Q: What does r2SCAN+rVV10 give for MgHfN2 [I4_1/amd, #141]?
A: The net magnetic moment μ is 0.00 μB per atom.

Task: estimate the r²SCAN result for Y3Au3Bi2Sb2 [I213].
Answer: net magnetic moment μ 0.00 μB per atom

Q: What does r2SCAN+U give for Li2Ni2TiO5 [P-1] (remark: the magnetic order is undecided)?
A: The net magnetic moment μ is 0.20 μB per atom.

Task: estimate the r2SCAN+rVV10 result for MgGe2As2S2 [P-3m1, #164].
Answer: net magnetic moment μ 0.00 μB per atom

Task: estimate the PBEsol result for ScAl2Si2 [P-3m1, #164].
Answer: net magnetic moment μ 0.00 μB per atom

Task: estimate the r2SCAN+rVV10 result for CsIn5Te8 [C2/m, #12].
Answer: net magnetic moment μ 0.00 μB per atom

Q: What does r2SCAN+rVV10 give for Li4CuCl5 [Cmmm, #65]?
A: The net magnetic moment μ is 0.00 μB per atom.

Q: What does PBEsol give for Cu2CoRhO4 [C2/m, #12]?
A: The net magnetic moment μ is 0.00 μB per atom.

Q: What does r²SCAN give for TiGa2Si [I4/mmm, #139]?
A: The net magnetic moment μ is 0.00 μB per atom.

Task: estimate the r²SCAN result for Mo3Re [R-3m, #166].
Answer: net magnetic moment μ 0.00 μB per atom

Task: estimate the r2SCAN+rVV10 result for Li3BiS3 [P4/nmm, #129].
Answer: net magnetic moment μ 0.00 μB per atom

Q: What does r²SCAN give for TlCuMnSe2 [I-4m2, #119]?
A: The net magnetic moment μ is 0.00 μB per atom.

Task: estimate the r2SCAN+rVV10 result for caesium auride oxide [R3c, #161].
Answer: net magnetic moment μ 0.00 μB per atom

Task: estimate the PBE result for Li2NiAl3 [R-3m, #166].
Answer: net magnetic moment μ 0.00 μB per atom

Task: estimate the HSE06 result for BaPbHf2O6 [Imm2, #44].
Answer: net magnetic moment μ 0.00 μB per atom

Q: What does HSE06 give for Pb5Ta4O15 [C2]?
A: The net magnetic moment μ is 0.00 μB per atom.

Q: What does r2SCAN+rVV10 give for NaBeF3 [C2/c]?
A: The net magnetic moment μ is 0.00 μB per atom.

Q: What does r²SCAN give for orthorhombic NbO(PO4) [Pnma]?
A: The net magnetic moment μ is 0.00 μB per atom.

Q: What does r²SCAN give for strontium perrhenate [P-3, #147]?
A: The net magnetic moment μ is 0.00 μB per atom.

Task: estimate the r²SCAN result for V3BC2 [Cmcm, #63].
Answer: net magnetic moment μ 0.00 μB per atom

Task: estimate the r²SCAN result for Ni3In2Ga [P6/mmm].
Answer: net magnetic moment μ 0.00 μB per atom

Task: estimate the r²SCAN result for zinc bisulfate [P2_1/c, #14].
Answer: net magnetic moment μ 0.00 μB per atom

Q: What does PBEsol give for Na5Sb2H [P4mm, #99]?
A: The net magnetic moment μ is 0.00 μB per atom.

Q: What does r2SCAN+rVV10 give for NaAlSiO4 [P2_1, #4]?
A: The net magnetic moment μ is 0.00 μB per atom.

Task: estimate the r²SCAN result for ThOsI [P-3m1] (remark: the magnetic order is undecided).
Answer: net magnetic moment μ 0.05 μB per atom

Task: estimate the r2SCAN+U result for spinel nickel orthogermanate.
Answer: net magnetic moment μ 0.00 μB per atom

Task: estimate the r²SCAN result for Ba3Sr2Ge3 [I-42m, #121].
Answer: net magnetic moment μ 0.00 μB per atom

Task: estimate the r²SCAN result for SrMg6Cd2 [P4/mmm].
Answer: net magnetic moment μ 0.00 μB per atom

Task: estimate the r2SCAN+rVV10 result for NaBr2 [I4/mmm, #139].
Answer: net magnetic moment μ 0.00 μB per atom

Task: estimate the r2SCAN+rVV10 result for 1T-ZrTe2 [P-3m1].
Answer: net magnetic moment μ 0.00 μB per atom

Task: estimate the r²SCAN result for Si5N7 [P-6, #174].
Answer: net magnetic moment μ 0.00 μB per atom

Q: What does r²SCAN give for Li2Hg2Al [R-3m, #166]?
A: The net magnetic moment μ is 0.00 μB per atom.